crystal & space group & system & functional & result \\
\hline
O2 Si1 & C2 & neutral V(O) (site 1 of 5), 24-atom host supercell & GGA-PBEsol & mean outward displacement of first-shell atoms from the defect site -0.157 Å; largest displacement of a host atom 0.281 Å \\
Ge1 Mo1 Si1(110) slab & I4mm & d_slab = 4.6 Å & GGA-PBEsol & density of states within about 0.2 eV of the Fermi energy 0.737 states/eV per atom \\